* LiY2Pt (space group Fm-3m): r2SCAN electronic density of states near the Fermi level (within about 0.2 eV) 0.704 states/eV per atom, avg. Fermi velocity vF 3.467 10⁵ m/s